Simulation summary

## Rh4Ir3Cu (C2/m)
r2SCAN results
resistivity times mean free path along worst axis: 11.1 ×10⁻¹⁶ Ω m²

## SrMg8Rh4 (I4/mmm, No. 139)
r2SCAN results
resistivity times mean free path along worst axis: 23.6 ×10⁻¹⁶ Ω m²

## CoNi4Pt3 (C2/m)
r2SCAN results
resistivity times mean free path along worst axis: 13.5 ×10⁻¹⁶ Ω m²
spin polarisation of current: 38 %

## ScTi5Co6 (Immm, No. 71)
r2SCAN results
resistivity times mean free path along worst axis: 15.3 ×10⁻¹⁶ Ω m²
spin polarisation of current: 49 %

## TaCrPd6 (P4/mmm, No. 123)
r2SCAN results
resistivity times mean free path along worst axis: 76.1 ×10⁻¹⁶ Ω m²

## SrCa3Pd8 (R3m, No. 160)
r2SCAN results
resistivity times mean free path along worst axis: 20.2 ×10⁻¹⁶ Ω m²

## Y3PdAl3Ge2 (P-62m)
r2SCAN results
resistivity times mean free path along worst axis: 32.7 ×10⁻¹⁶ Ω m²

## Tl3Mn2ZrSe6 (C2/m)
r2SCAN+rVV10 results
resistivity times mean free path along worst axis: 76.9 ×10⁻¹⁶ Ω m²
spin polarisation of current: 53 %